DFT results

r²SCAN on r²SCAN+rVV10 geometries run on Si(100)-(2×1) with two H atoms per dimer, one at each end, surface Si atom (bonded to 3 Si, and to Sb of the adsorbate; level with the adsorbate-free surface's top heavy atom) beside the adsorbed product of the step Si-H* + Sb(NMe2)3 → Si-Sb(NMe2)2* + HNMe2, coverage = 0.85/nm2 (remark: the product may have lower forms; less sure, as electrons probably drifted into a level that the hole pulls down) finished: Bader atomic charge q(Si) in the core-hole final state, hole charge counted = -1.26 e